Computed values

Compound; Case; Method; Transition-state interatomic distance of the Mo–Cl bond broken in the reaction [Å]; Lower bound on the imaginary mode frequency at the first-order saddle point [cm-1]
adsorbate-free Co(0001); reaction MoOCl4 → MoOCl3* + Cl* (dissociative adsorption), slab model with a 0.84 nm² lateral cell; r2SCAN+rVV10; 3.18; 94